DFT results

a mean-field microkinetic model on optB88-vdW//rev-vdW-DF2 (worse than guessing on published processes) predicts that thermal ALD cycle MoOF4/purge/1,3-cyclohexadiene/purge for Mo growth on Mo(110) (doses: 10 Pa for 2 s then 100 Pa for 10 s, with 5 s purges, chd: 1,3-cyclohexadiene) (remark: this model missed its lab check; saturation is unsure, as dense layers rebuild the surface; no growth of Mo, with solid MoO2 favoured; that may be false, as this functional puts deposition too far uphill) has a net Mo atom uptake per ALD cycle at 100 °C of 0.00 atoms/nm², a net Mo atom uptake per ALD cycle at 200 °C of 0.00 atoms/nm², a net Mo atom uptake per ALD cycle at 300 °C of 0.00 atoms/nm² and a net Mo atom uptake per ALD cycle at 400 °C of 0.00 atoms/nm².